Computed values

Q: What does PET-OMAD-S (machine-learned potential) give for Ga3RhCa3Ge2 [P-62m]?
A: The lowest optical-branch frequency at the BZ center (negative for an imaginary mode) is 106.2 cm^-1.

Task: estimate the DFT-PBEsol result for Al4Co5Cr [P4/mmm].
Answer: electronic density of states near the Fermi level (within about 0.2 eV) 0.594 states/eV per atom, spin polarisation in the vicinity of the Fermi level 64.14 %, isotropic shear modulus μ (Hill approximation) 103.6 GPa, VRH Young's modulus 265.4 GPa, C11 298.8 GPa and C12 131.9 GPa

Q: What does DFT-r2SCAN give for neutral Ga on the Al site (Ga_Al) (site 2 of 3) in Al4Ga3BN8 [Cm] (32-atom host supercell)?
A: The average displacement of first-nearest-neighbor atoms away from the defect site is 0.044 Å and the largest host-atom relaxation distance is 0.058 Å.

Task: estimate the DFT-HSE06 result for beryllium peroxide [Pa-3].
Answer: calculated electronic band gap 6.8 eV